| formula | symmetry | theory | remark | result |
|---|---|---|---|---|
| orthorhombic Y2NiPt | Pmn21 | r2SCAN meta-GGA | - | volume 21.2 Å³/atom |
| orthorhombic HfV5Mo6 | Immm | r2SCAN meta-GGA | - | calculated band gap 0.00 eV |
| triclinic C30H40N2O2S4 | P-1 | r2SCAN+rVV10 | - | quadrupole coupling size (N) 3.65 MHz; highest NQR line (N) 2.90 MHz |
| orthorhombic Ti3PO | Cmcm | r2SCAN meta-GGA | - | volume 12.6 Å³/atom |
| orthorhombic La2PrNdO4Se3 | Amm2 | r2SCAN meta-GGA | 4f levels left out | energy above hull 0.0 meV/atom; density 6.28 g/cm³ |
| triclinic Bi4Ru6O19 | P1 | r2SCAN meta-GGA | - | largest spin moment within a sphere 0.92 μB |
| rhombohedral Y3ScS6 | R-3 | r2SCAN meta-GGA | - | mean Bader basin volume (Y) 15.1 Å³; mean Bader basin volume (Sc) 10.0 Å³; mean Bader basin volume (S) 31.7 Å³ |
| hexagonal Sc6PdSi2 | P-62m | r2SCAN meta-GGA | - | interband ε2 (3 eV) 11; interband ε2 (5 eV) 7.3 |
| tetragonal MgMnNi2 | P4/mmm | r2SCAN meta-GGA | - | net moment 1.25 μB/atom |
| monoclinic Ac3RuO8 | C2/m | r2SCAN meta-GGA | - | field gradient Vzz (Ru) 14.4 ×10²¹ V/m²; field gradient's asymmetry (Ru) 0.01; quadrupole coupling size (Ru) 160 MHz; highest NQR line (Ru) 48.0 MHz |
| tetragonal Zr2NiPdAg2In2 | P-4m2 | r2SCAN meta-GGA | metallic, and in good metals electrons carry most of the heat | bulk over shear modulus 3.78; longitudinal sound speed 4.42 km/s; transverse sound speed 1.96 km/s; mean sound speed 2.21 km/s; Debye temperature 251 K; minimum lattice thermal conductivity 0.68 W/(m K) |
| tetragonal Tl3Mn2Cl7 | I4/mmm | r2SCAN+U+rVV10 | - | volume 26.5 Å³/atom |
| triclinic C12H9ClN4OS | P-1 | r2SCAN+rVV10 | - | electron density of states mass 7.1 m_e; effective density of conduction states at 300 K 4.8e+20 per cm³; distance to the next conduction band 0.09 eV; hole density of states mass 18 m_e; effective density of valence states at 300 K 2e+21 per cm³; distance to the next valence band 0.13 eV |
| tetragonal NbMoGa | I4mm | r2SCAN meta-GGA | - | nearest neighbours (Nb–Mo) 2.75 Å; nearest neighbours (Mo–Ga) 2.77 Å |
| orthorhombic CaSn | Cmcm | r2SCAN meta-GGA | - | elastic constant (C11) 78.3 GPa; elastic constant (C12) 19.5 GPa; elastic constant (C13) 22.3 GPa; elastic constant (C22) 81.8 GPa; elastic constant (C23) 24.2 GPa; elastic constant (C33) 84.7 GPa |
| tetragonal Ni15Al4Sn | P4/mmm | r2SCAN meta-GGA | - | nearest neighbours (Ni–Ni) 2.48 Å; nearest neighbours (Ni–Al) 2.49 Å; nearest neighbours (Ni–Sn) 2.52 Å |
| tetragonal LaMnCoP2 | I-4m2 | r2SCAN meta-GGA | - | quadrupole coupling size (Mn) 7.30 MHz; highest NQR line (Mn) 2.15 MHz; field gradient Vzz (Co) 2.66 ×10²¹ V/m²; field gradient's asymmetry (Co) 0.03; quadrupole coupling size (Co) 27.0 MHz; highest NQR line (Co) 5.79 MHz |
| HfAlB4 | P6/mmm | r2SCAN meta-GGA | - | mean Bader basin volume (Hf) 11.8 Å³; mean Bader basin volume (Al) 4.2 Å³; mean Bader basin volume (B) 9.8 Å³ |
| monoclinic AgCuP2O6 | C2/c | r2SCAN meta-GGA | - | electron mass (at 23° from [101]) 0.50 m_e; electron mass (along b) 0.68 m_e; electron mass (at 21° from [10−1]) 0.85 m_e |
| rhombohedral TlBe2NpCl8 | R-3 | r2SCAN+U | - | electrons per atom (filled shells, Cl 3p) 5.4; band centre from the valence band top (filled shells, Cl 3p) -2.83 eV |
| tetragonal Rb2TcBrCl5 | I4mm | r2SCAN+rVV10 | - | energy of formation -1.68 eV/atom |
| hexagonal CsRbY2S4 | P-6m2 | r2SCAN+rVV10 | - | band centre from the valence band top (filled shells, S 3p) -1.33 eV |
| monoclinic Cs3HS2O8 | C2/m | r2SCAN shifted to the HSE06 gap | - | refractive index at long wavelengths 1.58; electronic permittivity 2.49; refractive index at 589 nm 1.59; birefringence at long wavelengths 0.040; birefringence at 589 nm 0.041; Abbe number 78 |
| triclinic C18H24O2 | P-1 | HSE06 hybrid DFT | - | calculated least direct gap 3.67 eV; calculated band gap with spin-orbit coupling 3.63 eV |
| AgAs2O6 | C2/c | r2SCAN meta-GGA | - | volume 14.2 Å³/atom |
| monoclinic RaSnS2 | P21/c | r2SCAN+rVV10 | - | field gradient Vzz (Ra) 19.2 ×10²¹ V/m²; field gradient's asymmetry (Ra) 0.30; field gradient Vzz (Sn) -19.3 ×10²¹ V/m²; field gradient's asymmetry (Sn) 0.34 |
| RbMnSb | P4/nmm | r2SCAN meta-GGA | - | mean field temperature 750 K; Curie Weiss temperature -1250 K; magnon bandwidth 82 meV; slowest magnon speed 6.1 km/s |
| La6CoIn | C2/m | r2SCAN meta-GGA | - | resistivity times mean free path along worst axis 30.4 ×10⁻¹⁶ Ω m² |
| orthorhombic MgSO4 | Pnma | r2SCAN + SOC | - | r2SCAN gap with the coupling 6.82 eV |
| tetragonal HfTaV2Ge2 | P4mm | r2SCAN meta-GGA | - | mean Bader charge (Hf) 1.43 e; mean Bader charge (Ta) 0.74 e; mean Bader charge (V) 0.57 e; mean Bader charge (Ge) -1.66 e |
| BaCuGa2Si | Imm2 | r2SCAN meta-GGA | - | colour CIELAB (L*) 79; colour CIELAB (a*) -4; colour CIELAB (b*) -1; colour CIELAB (C*) 4 |
| orthorhombic CeRhSi | Pnma | r2SCAN shifted to the HSE06 gap | - | refractive index at long wavelengths 7.85; electronic permittivity 61.7; refractive index at 589 nm 3.61; birefringence at long wavelengths 0.824; birefringence at 589 nm 1.069; onset of direct absorption at 1 per μm 0.36 eV |